Computed values

GGA-PBEsol run on TaNb2VN4 in R3m, external pressure of 4.5 GPa finished: calculated band gap Eg = 0.00 eV